Calculated properties

[r2SCAN meta-GGA] Sr₂PtAu₃ [Pmm2, no. 25]: states at Fermi level with spin-orbit coupling = 0.34 per eV per atom
[r2SCAN+U] MgMnInO₄ [P4₁22, no. 91]: electrons per atom (filled shells, Mn 3d) = 4.9, band centre from the valence band top (filled shells, Mn 3d) = -3.87 eV, electrons per atom (filled shells, In 5s) = 0.5, band centre from the valence band top (filled shells, In 5s) = -6.03 eV, electrons per atom (filled shells, In 5p) = 0.8, band centre from the valence band top (filled shells, In 5p) = -4.41 eV
[r2SCAN shifted to the HSE06 gap] Y₂Pa₂Se₇ [Imm2, no. 44]: refractive index at 589 nm (along a) = 3.15, refractive index at 589 nm (along b) = 3.52, refractive index at 589 nm (along c) = 3.61
[r2SCAN meta-GGA] Sr4NiZn3 [Pmm2]: electrons per atom (filled shells, Ni 3d) = 9.2, band centre from the Fermi level (filled shells, Ni 3d) = -1.32 eV, electrons per atom (filled shells, Zn 3d) = 10, band centre from the Fermi level (filled shells, Zn 3d) = -7.32 eV
[r2SCAN+rVV10] In₃Se₄ [C2/m, no. 12]: formation energy = -0.6 eV per atom
[r2SCAN+rVV10] Cs2LiNp3S8 [P1]: magnetisation = 0.21 T
[r2SCAN+U] Cu₂CoF₆ [C2/m, no. 12]: electron effective mass = 17.00 electron masses
[r2SCAN meta-GGA] Ni₂PdBi₄ [C2/m, no. 12]: states at Fermi level with spin-orbit coupling = 0.53 per eV per atom